First-principles data

crystal & space group & case & functional & remark & result \\
\hline
wurtzite AlN & P63mc & C on N's site next to Zr on Al's site, charge +1, spin 1/2, about C3v symmetry, nucleus: Al with 4 N at 1.88 to 1.96 Å, 7.04 Å from the atom with the most spin & r²SCAN on HSE06 geometries & - & ²⁷Al quadrupolar coupling constant 5.31 MHz; ∫(ρ↑ − ρ↓) dV over the atom's Voronoi cell 0.002 electrons \\
zircon-type HfSiO4 & - & vacancy–Ti defect pair (VHf–TiHf), charge -1, spin 1/2, about C1 symmetry, nucleus: O with 1 Si at 1.58 Å and 1 Hf at 2.00 Å, 2.9 Å from the atom with the most spin & PBEsol on HSE06 geometries & this charge is never the stable one & Fermi contact hyperfine coupling a_iso of ¹⁷O -4.17 MHz; anisotropic ¹⁷O hyperfine coupling constant b (A∥ = a + 2b) -12.9 MHz; ¹⁷O quadrupole coupling constant -3.13 MHz; ∫(ρ↑ − ρ↓) dV over the atom's Voronoi cell 0.082 electrons \\
titanium-doped HfO2 in the polar Pca2_1 phase, Ti on 12.5% of cation sites & - & 0% biaxially strained (001) film, disorder represented by a single Hf28Ti4O64 SQS, concerted polarization flip along the tetragonal pathway & HSE06 on r²SCAN+rVV10 geometries & - & calculated band-gap energy (at the transition state) 4.80 eV \\
wurtzite GaN & P63mc, hexagonal & Sn–Ca defect pair (SnGa–CaGa), energetically preferred configuration in each charge state & DFT-HSE06 & not checked against measurements & (+1/0) level relative to the valence band maximum 0.26 eV; pressure coefficient of the (+1/0) transition level relative to the valence band maximum -3 meV/GPa; pressure dependence of the (+1/0) level depth below EC, d(EC − ET)/dP 41 meV/GPa \\
Y2O3 (bixbyite), (111) surface, no adsorbates & - & reaction Y* + 3 HCl(g) + THF(g) → Y vacancy holding 3 H + YCl3(THF)(g) at a top Y atom (originally bonded to 5 O), cell area 1.94 nm² & ωB97M-V//r²SCAN+rVV10 & not checked against measurements & overall reaction energy per atom removed -1.67 eV \\
Na-B co-doped wurtzite ZnO with 8.33% Na and 8.33% B on the cation sites & - & fully relaxed, single Zn40Na4B4O48 SQS & DFT-PBEsol & not checked against measurements & basal-plane static dielectric constant at fixed strain 9.96; static dielectric constant along c at fixed strain 11.42 \\
InGaZnO4 in the R3m structure with 11.1% Re occupancy of the Zn positions (dopant density 1.4×10²¹ cm⁻³) & - & crystal whose Ga and Zn sit in distinct layers, charge-neutral dopants in a periodic supercell, lattice of the undoped host from r2SCAN, local symmetry 1, spin-orbit omitted & HSE06 on r²SCAN geometries & not checked against measurements; another form is close in energy, and other methods may prefer it & impurity potential seen by electrons 1.51 eV from EC at a crystal momentum transfer of 0.73 Å⁻¹ (rms matrix element × V_cell) 24 eV Å³ \\
reaction Al(N(CH3)2)I* → Al(N(CH3)2)* + I* on Al/Cu-terminated η2-CuAl(001) (axes b < c < a) & - & - & RPBE//rev-vdW-DF2 & this method puts whole depositions too far uphill & reaction energy with each species adsorbed separately 0.22 eV \\
in-plane diffusion of Cl in the Σ3 (112)/[1-10] symmetric tilt GB of BCC W & - & - & RPBE & the same calculation in r2SCAN missed its lab check; metastable, as the host can rebuild around the defect & Em of the Cl interstitial/interstitialcy along [1-10] 1.43 eV; Em of the Cl interstitial/interstitialcy along [11-1] 1.26 eV \\
diamond-cubic Ge & - & Pt on a lattice site (PtGe), at the measured lattice, charge -1, spin 1/2, about Cs symmetry, nucleus: Ge with 4 Ge at 2.44 to 2.45 Å, 4.02 Å from the atom with the most spin, mean of 2 alike & DD-PBE0 on HSE06 geometries & sensitive to the k-mesh & ∫(ρ↑ − ρ↓) dV over the atom's Voronoi cell 0.044 electrons \\
SiH2I2* → SiH2I* + I* on the Si-terminated NbSi2(10-12) surface with 3.9 N(CH3)2/nm² preadsorbed & - & A = 1.53 nm² & rev-vdW-DF2 & this method missed its lab check on clean surfaces' barriers; an adsorbed state may be short-lived; it may split as it lands; the layer rearranges into a higher form than its reference, and a lower one may exist; only an estimate, as no saddle converged & reaction barrier measured from the adsorbed reactant 0.74 eV \\
Li_Ni substitutional defect in amorphous Ni50Zr50 & - & averaged over the different sites & DFT-r2SCAN & not checked against measurements; a learned potential made the glass; only 1 site gave a value; sites were chosen for an easy hop of the host's atom & binding energy to a neighboring Ni vacancy (positive = attractive) -0.10 eV; Em (hop into adjacent Ni vacancy) 0.17 eV \\